DFT results

compound & symmetry & functional & result \\
\hline
Ca2Pd4AuSn3 & P-4m2 & r2SCAN meta-GGA & imaginary part of the interband dielectric function at 0.5 eV 84; imaginary part of the interband dielectric function at 0.75 eV 45; imaginary part of the interband dielectric function at 1 eV 31; imaginary part of the interband dielectric function at 1.25 eV 24; imaginary part of the interband dielectric function at 1.5 eV 15; imaginary part of the interband dielectric function at 2 eV 8.4 \\
YTi2CoIr & I4mm & r2SCAN meta-GGA & density of states at the Fermi energy 0.68 per eV per atom \\
V4MoFe & P4/mmm & r2SCAN meta-GGA & imaginary part of the interband dielectric function at 0.5 eV 104; imaginary part of the interband dielectric function at 0.75 eV 66; imaginary part of the interband dielectric function at 1 eV 58; imaginary part of the interband dielectric function at 1.25 eV 45; imaginary part of the interband dielectric function at 1.5 eV 38; imaginary part of the interband dielectric function at 2 eV 29 \\
VPd14Pt & P4/mmm & r2SCAN meta-GGA & Bader partial charge averaged over V sites 1.31 e; Bader partial charge averaged over Pd sites -0.08 e; Bader partial charge averaged over Pt sites -0.22 e \\